DFT results

atomic O adsorbed on Rh(211) precovered with 1.7 hfac per nm², 1.78 nm² cell, hfac: hexafluoroacetylacetonate | rev-vdW-DF2 (remark: the search may have missed a lower arrangement of the layer) | shortest bond from adsorbate O to surface Rh: 1.87 Å